DFT results

Within rev-vdW-DF2, CH₃ on (010)-oriented ScSi with a mixed Sc/Si terminating layer (crystal axes chosen so that c < a < b) (remark: this method missed its lab check on binding energies; the program warned about an electronic state) is found to have a harmonic Gibbs free energy of adsorption at 10 Pa and 200 °C of -1.16 eV, a harmonic Gibbs free energy of adsorption at 10 Pa and 300 °C of -0.93 eV and a harmonic Gibbs free energy of adsorption at 10 Pa and 400 °C of -0.71 eV.

The reaction CH3S* → CH3* + S* at a full inhibitor layer of methanethiol (bound by MeSH → CH3S* + ½ H2; 7.8 per nm²) on bare molybdenum(110) (cell footprint 1.54 nm²) was studied in transition-state theory on optB88-vdW//r2SCAN+rVV10 (remark: r2SCAN+rVV10 missed its lab check on layers' densities and losses), where its Ea(forward, 250 °C) in the Arrhenius rate law equals 0.63 eV, its log10 of the forward rate constant in s⁻¹ at 250 °C equals 7.0 and its log10 of the gross forward rate per site in s⁻¹ at 250 °C, not corrected for the reverse reaction equals 7.0.

Within r2SCAN ΔSCF on r2SCAN+rVV10 geometries, an Al atom (bonded to 3 C, and to O of the surface) of intact adsorbed AlEt3 on amorphous HfO2 with 6.7 OH per nm² (coverage 0.84 per nm²) (remark: its lab check passed, but had no case like this; one small patch, and a learned potential made the glass; its calibration, in a metal, may not carry over) is found to have an Al 2p3/2 binding energy (referenced to the vacuum level of the adsorbate-free surface, calibrated to one measured line) of 76.24 eV.

An Os_Si center in β-Si₃N₄ (minimum-energy configuration at every charge state) was studied in DD-r2SCAN (remark: not checked against measurements), where its V_rel (q = +1, EF = VBM) equals 6.7 Å3 and its trace of the relaxation volume tensor for q = +1, EF at the CBM equals 8.9 Å3.

An In atom (bonded to 5 O; 3.70 Å from the defect) at an O vacancy holding one H (charge +1; as H on metal; the missing O was bonded to 1 In, 1 Ga and 1 Zn; nearest metals Ga at 1.8 Å, Zn at 1.9 Å, In at 2.2 Å, In at 3.5 Å and Ga at 3.5 Å) in amorphous In-Ga-Zn-O (In:Ga:Zn = 2:1:2) was studied in r2SCAN (remark: such values missed their lab check, which had only other elements; a learned potential made the glass), where its ¹¹⁵In NMR quadrupolar coupling parameter C_Q equals -238 MHz and its quadrupole asymmetry parameter η equals 0.64.

The reaction OMe* + SiMe3(NMe2) → NMe2* + SiMe3(OMe) (SiMe3(NMe2) = (dimethylamino)trimethylsilane) on α-cristobalite SiO2(101) with 4.9 OCH3 per nm² (1.63 nm² cell, gas at 10 Pa) was studied in transition-state theory on HSE06-D3(BJ)//r2SCAN+rVV10 (remark: r2SCAN+rVV10 missed its lab check on sticking probabilities; a lower, reacted state exists), where its Ea(from adsorbed state, 250 °C) in the Arrhenius rate law equals 1.95 eV, its lg(k/s⁻¹) for the reaction starting from the adsorbed state, 250 °C equals -10.1, its base-10 logarithm of the reverse rate coefficient in s⁻¹ at 250 °C equals -9.9 and its log10 of the probability of reaction per gas-surface collision at 250 °C equals -24.0.

Within LAK with a full core hole on r2SCAN geometries, an O atom (neighbours Ga at 1.89 Å (which has 5 O), Zn at 2.11 Å (4 O), In at 2.18 Å (6 O), In at 2.20 Å (6 O)) in am-InGaZnO₄ (quenched sample no. 4, free of defects, convolved with a 1 eV broadening function, energies calibrated on the observed peak of ZnO) (remark: not checked against measurements; a learned potential made the glass) is found to have an absolute height of the 1st of 2 peaks in the oxygen K-edge absorption spectrum of 0.93 Mb and an absolute height of the 2nd of 2 peaks in the oxygen K-edge absorption spectrum of 0.74 Mb.

the gas-phase reaction GaMe(OH)2 → Ga(OH)2 + Me was studied in a collision-limit estimate on ωB97M-V//PBE0-D3(BJ) (remark: not checked against measurements), where its upper-bound log10 k(p→∞) at 200 °C, with k in s⁻¹ equals -17.4, its upper-bound log10 k(p→∞) at 300 °C, with k in s⁻¹ equals -11.2 and its upper-bound log10 k(p→∞) at 400 °C, with k in s⁻¹ equals -6.9.

the wet-etch step in which aqueous OH⁻ cleaves Si(OH)₃-F at the Si-F bond (associative pathway, 3 additional explicit waters, etchant concentration 1 mol/L) was studied in DLPNO-CCSD(T)/CBS//B3LYP-D4 plus ωB97M-V/SMD solvation (remark: this method missed its lab check), where its complexation free energy at 25 °C (reactant complex minus separated reactants) equals -24.6 kJ/mol, its free energy of TS1 with respect to the isolated reactants at 25 °C (Si–O formation with 2 H transfers) equals 28.5 kJ/mol, its Gibbs energy of the addition intermediate at 25 °C measured from the isolated reactants equals -20.6 kJ/mol, its free energy of the second transition state (Si–F bond breaking) relative to the isolated reactants at 25 °C equals -8.9 kJ/mol and its ΔG of the product complex vs. separated reactants (25 °C) equals -36.2 kJ/mol.

A surface N atom (bonded to 3 Al, and to C of the adsorbate; 0.3 Å below the adsorbate-free surface's top heavy atom) beside intact adsorbed CO2 on bare AlN(10-10) (coverage 1.08 per nm²) was studied in r2SCAN on r2SCAN+rVV10 geometries, where its Bader charge on N in the ground state equals -1.95 e and its N Bader charge (core-hole state, incl. hole charge) equals -1.55 e.

The band of the O-H stretch of hydrogen-bonded OH bonded to two Al and Hf (2 modes per cell) at the reacting site before the step O-H* + O-HfCl3* → (O)2HfCl2* + HCl (earlier: HfCl4 binds at O-H and loses Cl as HCl) on OH-terminated α-Al₂O₃(0001) with 15.3 bridging OH nm⁻² (cell covering 1.4 square nanometres) was studied in r2SCAN+rVV10 (remark: such values missed their lab check in r2SCAN+rVV10), where its harmonic band position averaged over modes with intensities as weights equals 3385 cm^-1 and its vibrational wavenumber in the harmonic approximation with hydrogen exchanged for deuterium equals 2464 cm^-1.

Within rev-vdW-DF2, formation of cyclo[CHCHCHCHCHCHCHCH]* and O* from cyclo[CH(O)CHCHCHCHCHCHCH]* on the Cu(111) facet is found to have an O-C bond length in the transition state (breaking bond) of 1.95 Å, a ν‡ (magnitude of the imaginary frequency, fixed slab) of 290 cm^-1, a net Bader charge on the adsorbate in the activated complex of -1.02 e and a ΔZPE‡ (forward) of -0.03 eV.

V_O with 2 N substituting for 2 adjacent O, near the amorphous Al₂O₃/amorphous InGa₃Zn₂O₈ interface (in the amorphous InGa₃Zn₂O₈, 0.3 Å away from interface 1) was studied in r2SCAN (remark: one site in one model; the defect moves or rebonds away from this site; includes a wider rearrangement of the stack; the same calculation in HSE06 missed its lab check), where its +4/+3 trap level above the valence band edge of amorphous InGa₃Zn₂O₈ equals 0.87 eV.

the Rh(CH₂CHCH₂)₃/Al(N(CH₃)₂)3/H₂ thermal ALD process for RhAl on Al/Rh-terminated RhAl(110) (doses: 10 Pa for 2 s then 100 Pa for 10 s then 100 Pa for 10 s, with 5 s purges) was studied in a mean-field microkinetic model on rev-vdW-DF2 (worse than guessing on published processes) (remark: this model missed its lab check; the model has no sink for the precursor's carbon, so any that stays limits growth; the cycles deposit an excess of the co-reactant's metal, with solid AlN favoured), where its net Al deposition per ALD cycle at 200 °C equals 1.6 atoms/nm² and its net Rh deposition per ALD cycle at 200 °C equals 0.040 atoms/nm².

Within PBE0-D3(BJ)/SMD//B3LYP-D4 with 12 explicit outer waters, the aqueous equilibrium [MoO2(C2H3O2)(OH)(H2O)2] ⇌ [MoO3(C2H3O2)(H2O)]⁻ + H2O + H⁺ (ligand, in any protonation state: acetate) (remark: the same calculation in ωB97M-V/SMD missed its lab check; the method's mean absolute error on like measurements is 2.2 log units) is found to have a pK_a at 25 °C of 2.9.

Within PBEsol, Cu_5 cluster on the clean RuAl(110) surface (lowest in energy among the heaped or upright isomers) is found to have a shortest Cu-Cu distance in the cluster of 2.38 Å, a shortest bond length to surface Al of 2.42 Å, a Σq_Bader over the cluster atoms of -0.78 e, a ms of the cluster (Hirshfeld, net) of 0.0 Bohr magnetons and a cluster adhesion energy referenced to the unrelaxed gas-phase cluster in its supported shape (positive means bound) of 9.72 eV.

An O atom (of a hydroxyl; neighbours Ga at 1.92 Å (which has 4 O), Ga at 1.93 Å (5 O); H at 0.968 Å; 0.97 Å from the defect) at interstitial H (charge +1; as a hydroxyl; nearest metals Ga at 2.5 Å, Ga at 2.6 Å, Ga at 2.9 Å, Ga at 3.0 Å and Ga at 3.3 Å) in amorphous Ga2O3 was studied in HSE06 on r2SCAN geometries (remark: such values missed their lab check; a learned potential made the glass; the sign means little, as η is near 1), where its ¹⁷O quadrupole coupling C_Q (eQV_zz/h) equals 7.54 MHz and its quadrupole asymmetry parameter η equals 0.90.

Within CCSD(T)//ωB97X-D3(BJ), the gas-phase dissociative electron attachment e⁻ + CHFBr → CHF + Br⁻ (remark: not checked against measurements) is found to have a thermochemical reaction threshold ΔE(0 K) of -0.59 eV.

Within ωB97M-V//ωB97X-D3(BJ), the gas-phase ion-pair formation e⁻ + CoCp(NH3) → Co(NH3)⁺ + Cp⁻ + e⁻ (remark: not checked against measurements; an electronic state is unsure) is found to have a thermochemical reaction threshold ΔE(0 K) of 7.53 eV.

Within r2SCAN+rVV10, an O atom (bonded to C, and to Si of the surface) of intact adsorbed hexafluoroacetylacetone (enol) on bare Si(100), with buckled dimers (p(2×2)) (coverage 0.85 per nm²) is found to have an oxygen–carbon bond length of 1.35 Å, an O–Si bond length to the surface of 1.70 Å and a height h above the top non-H atom of the adsorbate-free slab of 1.3 Å.

lutetium-doped Hf₀.₅Zr₀.₅O₂ in the polar Pca2_1 phase, Lu on 6.25% of cation sites with compensating V_O on 1.56% of O sites (zero stress, single Hf₁₅Zr₁₅Lu₂O₆₃ SQS, homogeneous polarization switching via the tetragonal phase) was studied in r2SCAN (remark: the same calculation in r2SCAN+rVV10 missed its lab check; real films switch at far lower fields), where its ideal coercive field from the steepest point of the switching energy profile, forward equals 11.2 MV/cm and its intrinsic coercive field for backward switching, from the steepest slope of the energy path equals 9.5 MV/cm.

Within rev-vdW-DF2//r2SCAN+rVV10, the reaction Hf(NMe2)4 → C8H23HfN4* + H* (by C-H scission; Hf(NMe2)4 = tetrakis(dimethylamido)hafnium) at a full inhibitor layer of 1-hexyne (bound by BuCCH → C6H9* + ½ H2; 6.3 per nm²) on bare ruthenium(0001) (cell footprint 1.57 nm²) (remark: not checked against measurements; a surface atom is drawn up, over an unknown barrier; from a constrained structure, not a true saddle) is found to have a transition-state energy relative to the separated reactants of 6.15 eV, an energy barrier with respect to the adsorbed state of 6.69 eV and a shift of the transition-state energy by the inhibitor, inhibited less uninhibited surface, each at its best site of 8.99 eV.

the gas-phase dissociative electron attachment e⁻ + AsH2(NEtMe) → AsH2⁻ + NEtMe was studied in r2SCAN-D4//ωB97X-D3(BJ) (remark: not checked against measurements), where its thermochemical reaction threshold ΔE(0 K) equals 0.82 eV.

Al_ad on Al/Ni-terminated NiAl(110) (CsCl type) (non-reconstructed surface) was studied in PBEsol + transition-state theory with r2SCAN vibrations (remark: the same calculation in r2SCAN missed its lab check on pure metals' adatoms), where its log10 of the in-plane defect diffusivity perpendicular to [001] in cm²/s at 300 °C equals -7.7, its base-10 logarithm of the surface mass-transport coefficient δD in cm³ s⁻¹ across [001] at 100 °C, stoichiometric material equals -33.4, its base-10 logarithm of the surface mass-transport coefficient δD in cm³ s⁻¹ across [001] at 300 °C, stoichiometric material equals -25.1 and its base-10 logarithm of the surface mass-transport coefficient δD in cm³ s⁻¹ across [001] at 400 °C, stoichiometric material equals -22.8.

Within ωB97M-V/SMD//B3LYP-D4, the aqueous cleavage of the Si-N bond of Si(NHSiH3)2F-NHSiH3 (a cluster model of silicon nitride) by H2O2 (keeping its O-O bond) (3 further explicit waters, etchant at 1 mol/L, associative path) (remark: this method missed its lab check) is found to have a complexation free energy at 25 °C (reactant complex minus separated reactants) of 30.8 kJ/mol, a ΔG(INT1, adduct) at 25 °C relative to separated reactants of 70.9 kJ/mol, a G(INT2, adduct) − G(separated reactants) at 25 °C of 28.7 kJ/mol, a relative free energy ΔG of the adduct INT3 at 25 °C with the separated reactants as reference of 27.0 kJ/mol, a Gibbs free energy of TS3 (Si-N bond cleavage) relative to the separated reactants at 25 °C of 40.2 kJ/mol and a ΔG of the product complex vs. separated reactants (25 °C) of -1.3 kJ/mol.

Ti(CH3CH(CH3)OH)(CH3CH(CH3)O)3(NH2) adsorbed on N/Ti-terminated TiN(100) was studied in r2SCAN+rVV10//rev-vdW-DF2 (remark: the same calculation in rev-vdW-DF2 missed its lab check), where its formation energy (reference states: Ti(s), CH₄(g), H₂O(g), NH₃(g), H₂(g)) equals 0.52 eV.

Within LAK on r2SCAN geometries, B-doped 3C-SiC (F-43m) with 3.12% of the Si sites substituted (1.5×10²¹ cm⁻³) (periodic neutral impurities, r2SCAN lattice of the undoped host, spin-orbit coupling neglected) (remark: not checked against measurements) is found to have a doping-induced valence band edge shift (aligned at the host cores) of 0.154 eV, an unfolded spectral weight of the valence band maximum of 98 %, a boron character of the valence band edge of 1.5 %, a shift of the conduction band minimum on doping, referenced to the host atomic cores of 0.134 eV, a spectral weight retained by the conduction band edge of 100 % and a fraction of the conduction band edge state on boron of 0.4 %.

magnesium-doped HfO₂ in the polar Pca2_1 phase, Mg on 6.25% of cation sites with compensating V_O on 3.12% of O sites (biaxially strained (0%) (111) film, one Hf₃₀Mg₂O₆₂ special quasi-random supercell, monodomain state, direction 1 the long axis and direction 3 the polar axis, with P measured from fluorite) was studied in LDA (remark: not checked against measurements), where its elastic constant C44 equals 80 GPa, its elastic constant C55 equals 86 GPa and its elastic constant C66 equals 113 GPa.

wurtzite Al₀.₆₇Sc₀.₃₃N alloyed with In at 4.17% of the cation sites (no applied stress, one quasirandom Al₃₀Sc₁₆In₂N₄₈ supercell, single-domain homogeneous reversal by way of the h-BN-type structure) was studied in r2SCAN+rVV10 (remark: not checked against measurements), where its ΔEsw (switching barrier) equals 94.4 meV per formula unit, its E_reversed − E_initial (dopants fixed in place) equals 2.8 meV per formula unit and its half the switched polarization along c equals 110.3 μC cm⁻².

Pca2₁ ZrO₂ with an uncompensated oxygen-vacancy concentration of 1.56% of the O sublattice ((111)-oriented film, +2% biaxial strain, Zr₃₂O₆₃ supercell) was studied in r2SCAN+rVV10, where its ⟨Z*⟩ of Zr equals 5.33 e and its ⟨Z*⟩ of O equals -2.71 e.

Within r2SCAN, the 180° wall between polar domains on the (31-40) plane of wurtzite ZnO (IDB* with kinks 3.5 u.c. apart, migration step = shift of the existing kinks, +3% biaxial strain ⊥ c) (remark: not checked against measurements) is found to have an areal energy density of the domain wall of 147.1 mJ/m², a domain-wall migration barrier per unit area of 39.9 mJ/m² and a polarization difference across the domain wall of 144.0 μC cm⁻².

Within LAK on r2SCAN geometries, an O atom (bonded to 2 In and 1 Ga; 3.58 Å from the defect) at an O vacancy holding one H (charge -1; as H on metal; the missing O was bonded to 1 In and 2 Ga; nearest metals In at 1.6 Å, Ga at 1.7 Å, Ga at 2.0 Å, Zn at 3.4 Å and In at 3.8 Å) in amorphous In-Ga-Zn oxide (In:Ga:Zn = 1:2:1) (remark: such values missed their lab check; a learned potential made the glass; metals trap two of the electrons, and in HSE06 such forms are almost never as stable as charge +1) is found to have a ¹⁷O quadrupole coupling C_Q (eQV_zz/h) of 4.62 MHz.